Calculated properties

With r2SCAN, we obtain for a Se-for-O substitution (Se_O) in monoclinic hafnium oxide (space group P21/c, No. 14) (net charge +2, at the O lattice position having 3 Hf atoms 2.04 to 2.14 Å away) a q_Bader(O) for one atom 4.2 Å from the defect center of -1.33 e and a q_Bader(O) for one atom 4.3 Å from the defect center of -1.33 e.
With RPBE//rev-vdW-DF2, we obtain for the reaction Ir(cod)(Cp)* + H* → Ir(cod)* + CpH* on Ir(211) (cod: 1,5-cyclooctadiene) (remark: this method puts whole depositions too far uphill) a reaction energy with each species adsorbed separately of -3.21 eV.